DFT results

| Formula | Space group | Method | Result |
|---|---|---|---|
| monoclinic Na2HoPuTe4 | P2/m | r2SCAN+rVV10 | effective mass of holes in the a direction 0.28 m₀; m_h* along b 0.84 m₀; effective hole mass along the ab-plane normal 2.5 m₀ |
| orthorhombic Y2PdSi3 | Imm2 | DFT (r2SCAN) | mean Bader charge on yttrium atoms 1.71 e; mean Bader charge on palladium atoms -1.38 e; mean Bader charge on silicon atoms -0.68 e |